Simulation summary

We ran transition-state theory on rev-vdW-DF2//r²SCAN+rVV10 on the reaction H2O(g) → OH* + H* (dissociative adsorption; OH goes to the In atom and H to the Sb atom) at two bonded surface atoms (bare In and bare Sb) on bare InSb(110) (surface cell area 1.80 nm²) (remark: r2SCAN+rVV10 missed its lab check on barriers) and found that its log10 of the gas-surface reaction rate in s⁻¹ per free site at a reactant gas pressure of 1 Torr and 300 °C is -4.2, its log10 of the gas-surface reaction rate in s⁻¹ per free site at a reactant gas pressure of 1 Torr and 400 °C is -3.1, its log10 of the gas-surface reaction rate in s⁻¹ per free site at a reactant gas pressure of 1 Torr and 500 °C is -2.3, its common logarithm of the rate constant in s⁻¹ for the adsorbed reactant to cross the barrier at 300 °C is 0.9, its common logarithm of the rate constant in s⁻¹ for the adsorbed reactant to cross the barrier at 400 °C is 2.6 and its common logarithm of the rate constant in s⁻¹ for the adsorbed reactant to cross the barrier at 500 °C is 4.0.